First-principles data

1. Na16In2S7 (I4/mmm): r2SCAN+rVV10 heat of formation -1.1 eV atom⁻¹
2. Bi₈GaB₂₃S₄₈ (P1, #1): r2SCAN+rVV10 volume 22 Å³ per atom